DFT results

crystal	space group	case	method	remark	result
second transition state in the aqueous oxidation of the Si-Si bond of SiH(OH)-Si on an edge of a ten-atom cage cut from silicon and capped with H, as on a (100) face (a cluster model of silicon) by peracetic acid with HF	-	3 further explicit waters, etchant at 1 mol/L, its parts already together, multistep oxidation; at this point: Si-O forms, Si-Si breaks and O-O breaks	B3LYP-D4/C-PCM	-	distance between the central Si and the leaving Si 2.441 Å; imaginary-mode frequency νi (magnitude) 355 cm-1
Zn-doped InAlP2 (P-4m2, 1.4×10²¹ cm⁻³, 12.5% of Al sites substituted)	-	ordered alloy phase, periodic dopants in the neutral charge state, undoped r2SCAN lattice vectors, spin-orbit effects omitted	LAK on r2SCAN geometries	not checked against measurements	number of delocalised holes introduced per dopant 1
aqueous equilibrium [Sr(C2H6O7P2)(H2O)5] + 2 H2O ⇌ [Sr(C2H5O7P2)(H2O)7]⁻ + H⁺	-	ligand, in any protonation state: 1-hydroxyethane-1,1-diphosphonate	ωB97M-V/SMD//B3LYP-D4 with no outer waters and a literature proton hydration energy	this method missed its lab check; the method's mean absolute error on like measurements is 4.1 log units	−log₁₀ Ka (T = 25 °C) 10.6; standard reaction Gibbs energy at 25 °C 60.6 kJ mol⁻¹
clean, symmetrically dimerized (2×1) diamond(100) surface	-	Hf atom (bonded to 4 Cl, and to C of the surface) of intact adsorbed HfCl4, adsorbed at a surface density of 0.99 × 10¹⁴ per cm²	PBEsol ΔSCF on r2SCAN+rVV10 geometries	its lab check passed, but had no case like this; a lower magnetic state wasn't used; its calibration, in a metal, may not carry over; less sure, as electrons probably drifted into a level that the hole pulls down; less sure for a transition metal in a compound	binding energy Eb of the hafnium 4f7/2 level with respect to the vacuum level of the surface without adsorbates (calibrated to one measured line) 22.16 eV
gas-phase dissociative electron attachment e⁻ + IrCp(NCMe) → IrCp⁻ + MeCN	-	NCMe: acetonitrile	ωB97M-V//ωB97X-D3(BJ)	not checked against measurements	Eth (thermochemical, 0 K) 1.83 eV
zinc-blende GaSb	F-43m	vacancy on Sb's site, charge +3, no free-carrier scattering, 1e20 defects/cm³	PBEsol (partly with r2SCAN force constants) + T-matrix and Boltzmann transport	the same calculation in r2SCAN missed its lab check on dopants that give free carriers; the defect's scattering is probably a little low; the host's gap nearly or wholly closes in this functional; a lower structure may have been missed; this charge state may not be the stable one	lattice contribution to thermal conductivity at room temperature including boundary scattering with Lb = 20 nm 2.43 W/m·K; lattice contribution to thermal conductivity at room temperature including boundary scattering with Lb = 100 nm 3.75 W/m·K; lattice contribution to thermal conductivity at room temperature including boundary scattering with Lb = 1000 nm 5.44 W/m·K
gallium zinc oxide (amorphous, 1 Ga per 2 Zn)	-	Zn atom (bonded to 4 O; 3.84 Å from the defect) at interstitial H (charge -1; as H on metal; nearest metals Zn at 1.7 Å, Zn at 1.7 Å, Zn at 2.6 Å, Ga at 2.7 Å and Zn at 2.7 Å)	LAK on r2SCAN geometries	such values missed their lab check; a learned potential made the glass; usually not the lowest form at this charge	⁶⁷Zn NMR quadrupolar coupling parameter C_Q 29.8 MHz
α-quartz GeO2	P3121	F on O's site, net spin 0 μB at charge +1 and 1 μB at charge 0	HISS + one-dimensional multiphonon theory with HSE06 coupling	one charge is never the lowest (negative U); one vibration describes it poorly; from an extrapolated curve; other routes probably dominate; near or past the s-wave limit, so it only shows fast capture; such values missed their lab check badly, and real capture can be far faster	electron capture cross section by direct multiphonon emission at room temperature for the defect in charge state +1 6.1e-14 cm²